We ran DFT (LDA) on W6C5 (C2/m) (+1.5% uniaxial strain parallel to [100]) (remark: doubtful) and found that its strain-induced change in total energy is 3.925 meV atom⁻¹. When Mg2ZnO3 (P-3m1) (+1% uniaxial strain parallel to [0001]) is calculated with rigid-ion Morse (force field), the strain-induced change in total energy is 0.804 meV atom⁻¹ and the uniaxial stress σ (positive in tension) is 2.766 GPa. We ran EAM (force field) on hcp Al (P63/mmc) (biaxially strained by +0.5% in the (0001) plane) and found that its strain-induced change in total energy is 0.378 meV atom⁻¹ and its mean biaxial stress (tension positive) is 0.703 GPa. We ran PET-OMat-S (machine-learned potential) on In3Ga4P7 (R3m) (-4.5% biaxial strain in (0001), no Poisson relaxation) and found that its strain-induced change in total energy is 52.74 meV atom⁻¹ and its mean biaxial stress (tension positive) is -8.872 GPa. We ran PET-OMat-S (machine-learned potential) on Cu2InGaO4 (P-3m1) (biaxially strained by +1.6% in the (10-10) plane) and found that its strain-induced change in total energy is 5.270 meV atom⁻¹ and its mean biaxial stress (tension positive) is 4.085 GPa. When cubic perovskite BaZrO3 (biaxially strained by +3% in the (001) plane) is calculated with RPBE, the strain-induced change in total energy is 23.25 meV atom⁻¹ and the mean biaxial stress (tension positive) is 7.661 GPa. We ran DFT-PBEsol on Pd3AuCu4 (Pmm2) (-3% uniaxial strain along [001]) and found that its strain-induced change in total energy is 7.219 meV atom⁻¹. When GeSiN2O (Cc) (biaxially strained by +0.5% in the (100) plane) is calculated with PET-OMAD-S (machine-learned potential), the strain-induced change in total energy is 0.582 meV atom⁻¹ and the mean biaxial stress (tension positive) is 1.395 GPa. We ran PET-OMat-S (machine-learned potential) on ThCo3 (R-3m) (biaxially strained by +0.5% in the (0001) plane) and found that its strain-induced change in total energy is 0.551 meV atom⁻¹ and its mean biaxial stress (tension positive) is 1.182 GPa. We ran GFN1-xTB (tight binding) on Ti4CN3 (Cmmm) (+1.6% biaxial strain in the (010) plane) and found that its strain-induced change in total energy is 6.489 meV atom⁻¹ and its mean biaxial stress (tension positive) is 5.877 GPa. We ran DFT (LDA) on CrSe2 (P63/mmc) (biaxially strained by +1% in the (0001) plane) and found that its strain-induced change in total energy is 2.423 meV atom⁻¹ and its mean biaxial stress (tension positive) is 2.190 GPa. When TaTiWMo (Pmmn) (+3% uniaxial strain parallel to [100]) is calculated with EAM (force field), the strain-induced change in total energy is 8.814 meV atom⁻¹ and the uniaxial stress σ (positive in tension) is 5.468 GPa. We ran DFT (LDA) on Cs2Ge2Cl3Br3 (Cm) (under +2.25% shear between [001] and [010]) and found that its strain-induced change in total energy is 0.493 meV atom⁻¹ and its σ_shear is 0.228 GPa. We ran rigid-ion Morse (force field) on Sr3ZrTi2O9 (P4/mmm) (+3% biaxial strain in (001), no Poisson relaxation) and found that its strain-induced change in total energy is 26.54 meV atom⁻¹ and its mean biaxial stress (tension positive) is 10.04 GPa. When MgZnSn2O6 (R3) (+3% biaxial strain in the (11-20) plane) is calculated with rigid-ion Morse (force field), the strain-induced change in total energy is 14.58 meV atom⁻¹ and the mean biaxial stress (tension positive) is 6.162 GPa. We ran GFN1-xTB (tight binding) on SnSi2 (Imm2) (+3.38% shear strain between [010] and [001]) and found that its strain-induced change in total energy is 3.330 meV atom⁻¹ and its σ_shear is 1.258 GPa. We ran SevenNet-l3i5+D3(BJ) (machine-learned potential) on Si2COS (Cc) (-0.8% uniaxial strain parallel to [010]) and found that its strain-induced change in total energy is 0.192 meV atom⁻¹ and its uniaxial stress σ (positive in tension) is -0.498 GPa. We ran SevenNet-0 (machine-learned potential) on Li2CuO2 (C2/c) (-1.5% uniaxial strain parallel to [100]) and found that its strain-induced change in total energy is 0.632 meV atom⁻¹ and its uniaxial stress σ (positive in tension) is -1.261 GPa. We ran bond-order (force field) on Cd2ZnTe3 (Cmc21) (+1% biaxial strain in the (010) plane) and found that its strain-induced change in total energy is 1.462 meV atom⁻¹ and its mean biaxial stress (tension positive) is 0.741 GPa. We ran LAK on a sheet of Sb2STe2 (+1.5% biaxial strain in its plane) and found that its strain-induced change in total energy is 3.337 meV atom⁻¹ and its avg. in-plane σ_2D (tension > 0) is 1.139 N/m. We ran CHGNet 0.3.0+D3(BJ) (machine-learned potential) on Nb2AsP (Pc) (+0.5% uniaxial strain parallel to [010]) and found that its strain-induced change in total energy is 0.175 meV atom⁻¹ and its uniaxial stress σ (positive in tension) is 0.734 GPa. We ran GFN1-xTB (tight binding) on hcp Ru (P63/mmc) (-2.4% biaxial strain in (10-10), no Poisson relaxation) and found that its strain-induced change in total energy is 28.91 meV atom⁻¹ and its mean biaxial stress (tension positive) is -15.62 GPa. We ran PBEsol+D3(BJ) on MgI2 (R-3m) (+3% biaxial strain in the (0001) plane) and found that its strain-induced change in total energy is 10.60 meV atom⁻¹ and its mean biaxial stress (tension positive) is 1.699 GPa. When wurtzite ZnS (biaxially strained by -0.8% in the (0001) plane) is calculated with PET-OMat-S (machine-learned potential), the strain-induced change in total energy is 1.234 meV atom⁻¹ and the mean biaxial stress (tension positive) is -1.217 GPa. When CoPtAl2 (P4/mmm) (+2% biaxial strain in the (001) plane, other dimensions held) is calculated with CHGNet 0.3.0 (machine-learned potential), the strain-induced change in total energy is 12.10 meV atom⁻¹ and the mean biaxial stress (tension positive) is 6.781 GPa. We ran PET-OMat-S (machine-learned potential) on NiCuIn3 (P3m1) (-0.5% uniaxial strain along [1-100]) and found that its strain-induced change in total energy is 0.103 meV atom⁻¹ and its uniaxial stress σ (positive in tension) is -0.359 GPa. We ran PET-OMAD-S (machine-learned potential) on B5N2P3 (Imm2) (biaxially strained by +3% in the (010) plane) and found that its strain-induced change in total energy is 26.11 meV atom⁻¹ and its mean biaxial stress (tension positive) is 14.37 GPa. When HfSnSi2O8 (I-4m2) (-1.5% strain along the [001] axis, no transverse cell relaxation) is calculated with MACE-MPA-0 (machine-learned potential), the strain-induced change in total energy is 3.553 meV atom⁻¹ and the uniaxial stress σ (positive in tension) is -7.024 GPa. We ran DFT (LDA) on SnGe2SeTe2 (P3m1) (under +1.8% shear between [0001] and [1-100]) and found that its strain-induced change in total energy is 1.174 meV atom⁻¹ and its σ_shear is 0.823 GPa. When Ge3SiO8 (R-3) (-3% biaxial strain in (10-10), no Poisson relaxation) is calculated with DFT-PBEsol, the strain-induced change in total energy is 34.92 meV atom⁻¹ and the mean biaxial stress (tension positive) is -23.71 GPa. We ran DFT-PBEsol on Sn4Ge2SeTe5 (P3m1) (biaxially strained by -1.5% in the (0001) plane) and found that its strain-induced change in total energy is 3.167 meV atom⁻¹ and its mean biaxial stress (tension positive) is -1.093 GPa. When Mo3ReS8 (P-6m2) (+2% biaxial strain in the (0001) plane) is calculated with PBE+D3(BJ), the strain-induced change in total energy is 7.311 meV atom⁻¹ and the mean biaxial stress (tension positive) is 3.846 GPa.